{"compound": "orthorhombic Cs2HfS3", "space_group": "Cmcm", "method": "r²SCAN", "E_f [eV/atom]": -1.8}
{"compound": "tetragonal MgNi2Si2", "space_group": "I4/mmm", "system": "(102) surface, no spin", "method": "r²SCAN", "WF [eV]": 4.3}
{"compound": "hexagonal Au5Tl", "space_group": "P6/mmm", "method": "r²SCAN", "theoretical band gap [eV]": 0.0}
{"compound": "rhombohedral LaGaTe2", "space_group": "R-3m", "system": "light: 405, lifetime: 1, gap: HSE06, bands: semilocal", "method": "HSE06, with r2SCAN's spin-orbit correction", "theoretical band-gap energy (E_g) in the PV cell [eV]": 0.66}